formula & space group & case & method & remark & result \\
\hline
β-Ti3Au & Pm-3n, No. 223 & molybdenum incorporated on the gold sublattice, 1 in 8 & r²SCAN+SOC & - & density of states within about 0.4 eV of the Fermi level 1.136 states/eV per atom \\
NbPd14Ag & P4/mmm, No. 123 & iron incorporated on the palladium sublattice (site 1 of 5), 1 in 28 & GGA-PBEsol & - & density of states within about 0.4 eV of the Fermi level 1.023 states/eV per atom; spin polarisation near the Fermi level -5.33 %; net spin moment of the cell 4.652 μB; largest spin moment on one atom 3.364 μB \\
Fe7Al4Ge6 & Im-3m & Cu substituting for Fe (6-fold site), 1 in 14 & r²SCAN+rVV10 & doubtful & density of states within about 0.4 eV of the Fermi level 0.429 states/eV per atom; spin polarisation near the Fermi level -29.61 %; net spin moment of the cell 18.25 μB; largest spin moment on one atom 1.901 μB \\
Mg4Ga2N & I41/amd, No. 141 & - & HSE12 & - & density of states within about 0.4 eV of the Fermi level 0.114 states/eV per atom \\
damiaoite (PtIn2) & - & lithium incorporated on the indium sublattice, 1 in 16 & TM & - & density of states within about 0.4 eV of the Fermi level 0.387 states/eV per atom \\
Fe2PdAl2B2 & Cmmm, No. 65 & - & HISS & - & density of states within about 0.4 eV of the Fermi level 0.163 states/eV per atom; spin polarisation near the Fermi level -4.02 %; largest spin moment on one atom 2.111 μB \\
ScHfSb & P4/nmm, No. 129 & tin incorporated on the antimony sublattice, 1 in 8 & r2SCAN meta-GGA & - & density of states within about 0.4 eV of the Fermi level 0.726 states/eV per atom \\
Mn4Pt2CuAg & C222, No. 21 & - & HISS & not the ground state & density of states within about 0.4 eV of the Fermi level 0.237 states/eV per atom; spin polarisation near the Fermi level -3.26 %; largest spin moment on one atom 4.528 μB; energy of mixing from Mn2PtCu and Mn2PtAg in the I-4m2 structure 6.822 meV/atom \\
Ta2W3 & P4/mmm, No. 123 & titanium incorporated on the tungsten sublattice (site 3 of 4), 1 in 24 & GGA-PBEsol & - & density of states within about 0.4 eV of the Fermi level 0.646 states/eV per atom \\
HfZrSe3Te & P-3m1 & neutral Zr vacancy, 36-atom cell & HSE06+D3(BJ) & - & density of states within about 0.4 eV of the Fermi level 0.086 states/eV per atom \\
YbRu2Si2 & I4/mmm, No. 139 & neutral ruthenium vacancy defect, 25-atom cell & GGA-PBEsol & doubtful: the average over energy may be far from the value at the Fermi level itself, and can even change the other way & density of states within about 0.4 eV of the Fermi level 3.029 states/eV per atom \\
LaPt4Zn & F-43m, No. 216 & copper incorporated on the platinum sublattice, 1 in 16 & HSE06 hybrid DFT & - & density of states within about 0.4 eV of the Fermi level 0.282 states/eV per atom \\